Calculated properties

Formula; Space group; Functional; Remark; Result
C11H8ClN5O7; P-1; r2SCAN+rVV10; -; "average net Bader charge per C atom 0.34 e; average net Bader charge per H atom 0.28 e; average net Bader charge per O atom -0.60 e; average net Bader charge per N atom -0.32 e; average net Bader charge per Cl atom -0.15 e"
Sr12MgGa6; Im-3; DFT (r2SCAN); -; magnetic moment at the Mg site -0.42 μ_B
La2CoNi3Ge4; P-4m2; DFT (r2SCAN); metallic, and in good metals electrons carry most of the heat; "B/G ratio 1.94; vl 5.01 km s⁻¹; shear wave velocity 2.77 km s⁻¹; Debye velocity 3.08 km s⁻¹; TD 356 K; minimum phonon thermal conductivity 0.88 W m-1 K-1"
LaMgCuSn2; I-4m2; DFT (r2SCAN); -; volume per atom 24.1 Å³/atom
La2AgGaS5; Cmc21; DFT (r2SCAN); -; bulk modulus B 66 GPa
CaUP2; R-3m; DFT (r2SCAN); -; "Ca-3d N(EF) per eV per Ca atom 0.22; U-6d N(EF) per eV per U atom 0.41; U-5f N(EF) per eV per U atom 1.41; P-3p N(EF) per eV per P atom 0.071"
Sr5Bi3O12; P-1; DFT (r2SCAN); -; bulk modulus B 112 GPa
Pu3NH5; C2/c; DFT (r2SCAN); -; "DOS effective mass md* of the conduction band 5.5 m₀; Nc at 300 K 3.3e+20 cm^-3; splitting between the lowest CB and the next like-spin CB 0.00 eV; mh* 11 m₀; mdh* 7.0 m₀; hole effective density of states (Nv) at 300 K 4.7e+20 cm^-3"
LiICl6; C2/m; r2SCAN+rVV10; -; "I 5p electron count per atom (filled states) 3.3; Cl 3p electron count per atom (filled states) 5.4; normalized first moment of the occupied Cl 3p projected density of states about the VBM -1.50 eV"
CsRb2TaPo4; I-42m; r2SCAN+rVV10; -; "EFG tensor eigenvalue Vzz for Po 9.69 ×10²¹ V/m²; Po quadrupolar asymmetry parameter ηQ 0.03"
NH4PbCl3; R3; DFT (r2SCAN); -; volume per atom 19.6 Å³/atom
CmFeAsO; P4/nmm; hybrid DFT (HSE06); -; "calculated smallest valence-to-conduction band separation at the same k-point 1.09 eV; calculated band gap with SOC 1.05 eV"
MgCoO2; P21/m; hybrid DFT (HSE06); -; calculated energy gap 4.02 eV
La2Rh3Si5; Ibam; DFT (r2SCAN); -; "distance between the nearest rhodium and silicon atoms 2.44 Å; distance between the nearest lanthanum and silicon atoms 3.07 Å"
Ti5Rh6In; P2/m; DFT (r2SCAN); -; "elastic stiffness constant C44 59.1 GPa; elastic stiffness constant C55 71.1 GPa; elastic stiffness constant C66 71.0 GPa; elastic stiffness constant C15 -13.5 GPa; elastic stiffness constant C25 27.0 GPa; elastic stiffness constant C35 -9.2 GPa"
La4CrOSe6; Pmn21; DFT (r2SCAN); -; energy offset ΔE to the next same-spin valence band 0.05 eV
Ac2TiN3H; Immm; DFT (r2SCAN); -; "EFG tensor eigenvalue Vzz for H 0.89 ×10²¹ V/m²; H quadrupolar asymmetry parameter ηQ 0.06; magnitude of CQ(H) 0.061 MHz; frequency of the uppermost H NQR line 0.047 MHz"
Na2LaScTe4; P2/m; r2SCAN+rVV10; -; "La 5d electron count per atom (filled states) 1.9; La 4f electron count per atom (filled states) 0.2; normalized first moment of the occupied La 4f projected density of states about the VBM -1.03 eV; Sc 3d electron count per atom (filled states) 1.6; normalized first moment of the occupied Sc 3d projected density of states about the VBM -1.85 eV; Te 5s electron count per atom (filled states) 1.8"
Hf2FeAs2; P63/mmc; DFT (r2SCAN); -; size of the spin moment per iron atom with spin-orbit interaction included 1.53 μ_B
Ca2MnPd5Cu2; P4/mbm; DFT (r2SCAN); -; volume per atom 16.9 Å³/atom
InGeSe3; P-31m; r2SCAN+rVV10; -; "B/G ratio 1.80; vl 3.19 km s⁻¹; shear wave velocity 1.80 km s⁻¹; Debye velocity 2.00 km s⁻¹; TD 202 K; minimum phonon thermal conductivity 0.43 W m-1 K-1"
Bi3PSe3; P21/m; hybrid DFT (HSE06); -; calculated energy gap 0.85 eV
ZrCuAgZn; F-43m; DFT (r2SCAN); -; "absorptive part of the interband relative permittivity at 0.5 eV 28; absorptive part of the interband relative permittivity at 0.75 eV 36; absorptive part of the interband relative permittivity at 1 eV 31; absorptive part of the interband relative permittivity at 1.25 eV 24; absorptive part of the interband relative permittivity at 1.5 eV 20; absorptive part of the interband relative permittivity at 2 eV 12"
VRh4Zn2Ga; P4/mmm; DFT (r2SCAN); -; "distance between the nearest rhodium and zinc atoms 2.58 Å; distance between the nearest vanadium and rhodium atoms 2.58 Å; distance between the nearest rhodium and gallium atoms 2.59 Å"
Ba4SrIn; P4/mmm; DFT (r2SCAN); -; "distance between the nearest barium and indium atoms 3.64 Å; closest Ba–Ba contact distance 4.13 Å; closest Sr–Sr contact distance 4.25 Å"
Mn2CrTaO6; R3; r2SCAN+U; -; electron effective mass 2.20 m₀
La6AgGa5; Immm; DFT (r2SCAN); -; "average net Bader charge per La atom 1.23 e; average net Bader charge per Ag atom -1.06 e; average net Bader charge per Ga atom -1.27 e"
SrAsF5; Pbcm; DFT (r2SCAN); -; "electron effective mass me* along the b direction 1.1 m₀; electron mass parallel to the c-axis 1.2 m₀; a-axis electron effective mass 1.3 m₀"
NaCdAlF6; Pnma; DFT (r2SCAN); -; "a-axis hole effective mass 16 m₀; hole effective mass along b 21 m₀; effective hole mass along the crystallographic c axis 49 m₀"
AuCN; P6mm; r2SCAN+rVV10; -; "B/G ratio 2.14; vl 3.70 km s⁻¹; shear wave velocity 1.98 km s⁻¹; Debye velocity 2.21 km s⁻¹; TD 260 K; minimum phonon thermal conductivity 0.67 W m-1 K-1"
VOBrCl; C2; r2SCAN+U+rVV10; -; "EFG tensor eigenvalue Vzz for Cl -11.9 ×10²¹ V/m²; Cl quadrupolar asymmetry parameter ηQ 0.24; magnitude of CQ(Cl) 23.4 MHz; frequency of the uppermost Cl NQR line 11.8 MHz"
YMnFe; Imma; DFT (r2SCAN); -; volume per atom 18.4 Å³/atom